WMo3Se8 (Pmm2, #25), neutral W-on-Mo antisite (site 1 of 3), 24-atom cell, from the pure elements | MACE-MPA-0 (machine-learned potential) (remark: doubtful: it includes the strain energy of another functional's geometry) | defect formation energy 0.40 eV
aluminum arsenide, film, in (110) orientation,, about 8 Å thick, with Sb for the outermost As | LAK | conduction band minimum below the vacuum level 3.82 eV
MoSTe (P3m1, #156) | HSE | calculated E_gap (HOMO-LUMO) 0.018 eV
Zr8C3N5 (P1, #1) | r²SCAN | near-Fermi-level density of states (DOS, window half-width ≈ 0.4 eV) 0.254 states/eV per atom
FeCoSi2 (P2_1, #4) | PET-OMat-S (machine-learned potential) | formation energy -0.56 eV atom⁻¹
CuZnO2 (P3m1, #156) | GGA-PBEsol | near-Fermi-level density of states (DOS, window half-width ≈ 0.4 eV) 0.766 states/eV per atom
SnPb3Se4 (Pm-3m, #221) | SCAN (remark: doubtful: it includes the strain energy of another functional's geometry) | ΔH_mix relative to PbSe (Fm-3m) and SnSe (Fm-3m) 4.537 meV per atom
MoSeTe (P3m1, #156), 2D slab, 1 layer | LDA | calculated smallest valence-to-conduction band gap at the same k-point 1.346 eV